Computed values

a-InGaZnO4 cooled at a rate of 3 × 10¹² K/s, Zn atom (bonded to 4 O; 2.68 Å from the defect) at an O vacancy holding one H (charge -1; as H on metal; the missing O was bonded to 3 In; nearest metals In at 1.6 Å, In at 2.1 Å, In at 2.2 Å, Ga at 2.9 Å and Ga at 3.5 Å) by HSE06 on r2SCAN geometries (remark: such values missed their lab check; a learned potential made the glass; metals trap two of the electrons, and in HSE06 such forms are almost never as stable as charge +1) → ⁶⁷Zn C_Q -18.8 MHz